HSE06 gives a Te–Te defect pair (Te_{Si}–Te_{Si}) in c-silicon (charge +1, spin 1/2, about C3v symmetry, nucleus: Te with 3 Si at 2.56 to 2.57 Å, part of the defect, 2.56 Å from the atom with the most spin) (remark: probably depends on the cell's size; the isotropic part lacks core polarization; in a test radical the isotropic part was over 25% off the all-electron value) a smallest-magnitude eigenvalue of the ¹²⁵Te hyperfine tensor A of -1886 MHz, a ¹²⁵Te Ayy (principal hyperfine value intermediate in magnitude) of -1886 MHz and a ¹²⁵Te hyperfine tensor eigenvalue largest in magnitude of -2028 MHz.